formula; space group; theory; electron density of states mass [m_e]; effective density of conduction states at 300 K [per cm³]; distance to the next conduction band [eV]; hole mass [m_e]; hole density of states mass [m_e]; effective density of valence states at 300 K [per cm³]
TlBa2BiS5; Cmc21; r²SCAN+rVV10; 0.24; 3e+18; 1.09; 1.0; 1.7; 5.6e+19
antifluorite K2O; -; r2SCAN meta-GGA; 0.42; 6.8e+18; 3.62; 5.5; 23; 2.7e+21